Calculated properties

Task: estimate the rev-vdW-DF2 result for Ru(tmm)(CO)2 adsorbed on Ru(10-11) (tmm: trimethylenemethane) (remark: this method missed its lab check).
Answer: formation energy referenced to solid Ru and gas-phase CH4, H2O and H2 4.54 eV

Task: estimate the rev-vdW-DF2 result for CHCC_ads on molybdenum (321) (remark: this method missed its lab check).
Answer: energy of formation from CH4(g) and H2(g) 2.30 eV

Q: What does HSE06 give for a substitutional chlorine impurity (Cl_O) in low-density (4.75 g cm⁻³) amorphous InGaZnO4 (at an O site originally bonded to Ga at 1.81 Å, In at 2.05 Å, In at 2.21 Å, Fermi level at the conduction band minimum, against ½Cl2 and ½O2) (remark: a learned potential made the glass; not checked against measurements; one site in one model; may include the glass's own relaxation)?
A: The E_f (q = +1) is 1.56 eV.